Computed values

[r2SCAN+rVV10] (101) surface of α-cristobalite SiO2 with a single-silanol density of 4.9 nm⁻², etch step (*O)3Ti(OH) + HCl(g) → (*O)3TiCl + H2O(g) (HCl replacing OH; Ti in place of the reacting Si atom), 1.63 nm² cell: change in the cell's outward dipole (after the step, with any gaseous product gone, from the surface before the step) = -0.09 e Å
[r2SCAN+rVV10] β-Si3N4(0001) with 6.0 NH2 and 6.0 NH per nm², etch step (*N)2(*NH)SiF + HCl(g) + NH3(g) → (*N)2SiClF···*NH2 + NH3(g) (HCl adding across the Si-N back bond (to *NH), with NH3 as the proton's relay), 1.50 nm² cell: change in the cell's outward dipole (after the step, with any gaseous product gone, from the surface before the step) = -0.19 e Å
[r2SCAN+rVV10] Si(100)-(2×1), with one F on each dimer atom, etch step (*Si)2(*SiF)SiF + HCl(g) → (*Si)2SiClF + *SiHF (HCl breaking the Si-Si dimer bond), 1.18 nm² cell: change in the cell's outward dipole (at the transition state, from the surface before the step) = -0.18 e Å, Hirshfeld charge of the reacting Cl atom (at the transition state) = -0.14 e, Hirshfeld charge of the reacting H atom (at the transition state) = -0.04 e, change in the cell's outward dipole (with the products adsorbed, from the surface before the step) = 0.18 e Å